With PBE+D3(BJ), we obtain for BiSbTe3 (Cm) (remark: doubtful: the gap is so narrow that the bands may be crossed or inverted) a calculated band gap of 0.1 eV.
Calculations on hexagonal LiNbBr3 (P63/mmc) with revPBE yield a calculated band gap of 0.0 eV.
Calculations on cubic MgZnCo4O8 (F-43m) with DFT (PBEsol) yield a calculated band gap of 0.6 eV.
Calculations on trigonal In4Te2SeS (P3m1) with HSEsol yield a calculated band gap of 0.7 eV.
With DFT-LDA, we obtain for Ga2AlPAs2 (P3m1) a calculated band gap of 0.8 eV.
Calculations on rhombohedral AgLaNCl (R3m) (+3% isotropic strain within the (0001) plane) with HSE06@PBE yield a calculated band gap of 2.8 eV.
With RPBE, we obtain for a two-dimensional crystal of ScGe2SbS5 a calculated band gap of 0.9 eV.
With PBE0@PBE, we obtain for rhombohedral MgCdHfGeO6 (R3) a calculated band gap of 5.5 eV.
Calculations on a two-dimensional crystal of CaCl2 (biaxially strained in plane by -1.2%) with HSE06 hybrid DFT yield a calculated band gap of 7.3 eV.
With r2SCAN meta-GGA, we obtain for PtAu (P4/mmm) a calculated band gap of 0.0 eV. In experiments on Au0.5Pt0.5 (alloy), the band gap is 0 eV (metallic, no gap).
Calculations on orthorhombic Nb3B4 (Immm) (-3% isotropic strain within the (001) plane) with WC yield a calculated band gap of 0.0 eV. In the lab, unstrained Nb3B4 (Immm) shows a band gap of 0 eV (metallic, no gap).
Calculations on trigonal RuCoNiAl3 (P3m1) with SCAN yield a calculated band gap of 0.0 eV.